Q: What does PBE0 give for ScSiGeNbO₈ (space group I4̄m2, No. 119) (remark: doubtful: it includes the strain energy of another functional's geometry)?
A: The excess enthalpy over a mechanical mixture of I4̄m2 ScSi₂NbO₈ and I4̄m2 ScGe₂NbO₈ is 3.144 meV/atom.